DFT results

| compound | space group | method | mean Bader basin volume V_Bader of K [Å³] | mean Bader basin volume V_Bader of Nb [Å³] | mean Bader basin volume V_Bader of Se [Å³] |
|---|---|---|---|---|---|
| K3Nb2Se11 | P21/c | r2SCAN+rVV10 | 21.9 | 13.3 | 32.6 |